{"formula": "Ag diffusion along the coincidence interface of Cu(111) with Ru(0001)", "case": "matched at 13:12 surface cells, rotated by 16.1°, Ru strained by -2.7% and -2.7%", "xc": "DFT (PBEsol)", "remark": "the same calculation in r2SCAN missed its lab check; an idealized interface", "energy of substitutional Ag relative to the lowest-energy Ag configuration there [eV]": 0.00, "energy of the Ag–vacancy complex on Cu sites above the most stable Ag configuration there [eV]": 0.81}
{"formula": "diffusion of Ag along the Ir(111)–α-quartz SiO₂(0001) coincidence boundary, SiO₂ being O-terminated", "case": "matched at 13:4 surface cells, rotated by 13.9°, SiO2 strained by -0.4% and -0.4%", "xc": "RPBE", "remark": "the same calculation in r2SCAN missed its lab check; an idealized interface", "energy of substitutional Ag relative to the lowest-energy Ag configuration there [eV]": 0.10, "energy of the Ag–vacancy complex on Ir sites above the most stable Ag configuration there [eV]": 0.00, "excess energy of interstitial or interstitialcy Ag over the most favorable Ag state there [eV]": 0.97}